Simulation summary

Within r2SCAN+rVV10, TiTc(110)/Y2BiO2(103) is found to have a work of separation of 2.24 J/m², a shortest distance across of 2.06 Å and a contact potential of 0.912 eV.